Formula & System & Functional & Remark & E$_{th}$ (thermochemical, 0 K) [eV] \\
\hline
gas-phase dissociative electron attachment e⁻ + MoCl5(OSiMe3) → MoCl4(OSiMe3) + Cl⁻ & - & r²SCAN-D4//ωB97X-D3(BJ) & not checked against measurements & -1.82 \\
the gas-phase ion-pair formation e⁻ + Fe(C2Me2)(CO)4 → Fe(CO)4⁻ + MeC≡CMe⁺ + e⁻ & C2Me2: 2-butyne & r²SCAN-D4//ωB97X-D3(BJ) & not checked against measurements; the double hybrid and the other functionals disagree & 7.67 \\
the gas-phase dissociative electron attachment e⁻ + TiF4(AsH3) → TiF3(AsH3)⁻ + F & - & CCSD(T)//ωB97X-D3(BJ) & not checked against measurements; some of this molecule's thresholds have a large triples correction; spin-contaminated & 4.79 \\
gas-phase dissociative electron attachment e⁻ + Sn(hmds)(OH) → Sn(hmds)⁻ + OH & hmds: bis(trimethylsilyl)amido & PBE0-D3(BJ)//ωB97X-D3(BJ) & not checked against measurements & 2.73 \\
gas-phase dissociative electron attachment e⁻ + Sc(vinyl)3 → Sc(vinyl)2 + C2H3⁻ & - & ωB97M-V//ωB97X-D3(BJ) & not checked against measurements & 2.90 \\
the gas-phase dissociative ionization e⁻ + Ni(Me-amd)2 → Ni(Me-amd) + Me-amd⁺ (rearranged) + 2 e⁻ & Me-amd: N,N'-dimethylacetamidinato & r²SCAN-D4//ωB97X-D3(BJ) & not checked against measurements & 12.11 \\
the gas-phase dissociative electron attachment e⁻ + TeCl(OSiMe3) → TeCl + OSiMe3⁻ & - & B2GP-PLYP-D3(BJ)//ωB97X-D3(BJ) & not checked against measurements & -0.04 \\
gas-phase dissociative electron attachment e⁻ + Pt(MeCp)Me2(NH2) → Pt(MeCp)Me(NH2) + CH3⁻ & - & ωB97M-V//ωB97X-D3(BJ) & not checked against measurements & 1.82 \\